r2SCAN run on MgNbRuAl (space group F4̄3m), (110) face, d_slab = 13.3 Å finished: work function φ = 4.19 eV
AM05 run on Ni4ZnAl3 (space group P4/mmm), (110) surface, 6.1 Å film finished: work function φ = 4.54 eV
r2SCAN run on V10Mn (space group C2/m), (100) surface, 6.9 Å film finished: work function φ = 3.88 eV
PBEsol run on ThRuSi3 (space group I4mm), (100) surface, 4.2 Å film finished: work function φ = 4.32 eV
PBEsol run on TiNbGe (space group P6̄2m), (101̄0) face, d_slab = 17.8 Å finished: work function φ = 4.24 eV
LDA run on FePd2Cu, (100) film, about 8 Å thick ({110} on the underlying tetragonal axes), with Zn for the outermost Cu finished: work function φ = 4.72 eV
HSEsol run on NbNi₂ (space group Cmcm), (001) face, d_slab = 11.0 Å finished: work function φ = 4.69 eV
HSE06 run on PtAs (space group P6₃/mmc), (101̄0) face, d_slab = 10.1 Å finished: work function φ = 4.93 eV